Calculated properties

La3BiSc2Al2O12 (P-4) was studied in PW91 (remark: doubtful: it includes the strain energy of another functional's geometry), where its alloy formation enthalpy from the I4/m parent compounds La₂ScAlO₆ and Bi₂ScAlO₆ equals -0.857 meV atom⁻¹. Within DFT (PBEsol), LaBiScAlO₆ (No. 82) is found to have an alloy formation enthalpy from the I4/m parent compounds La₂ScAlO₆ and Bi₂ScAlO₆ of -1.893 meV atom⁻¹.